CaGa2O4 (monocalcium gallate) (P21/m, #11) by r2SCAN meta-GGA => average of the 6 shortest interatomic distances from the Ga site 1.992 Å